Computed values

trigonal As2SrZn2 (space group P-3m1) | HSE06 with spin-orbit coupling where it matters, at 300 K | density of states effective mass of holes calculated with the HSE06 hybrid functional 0.29 mₑ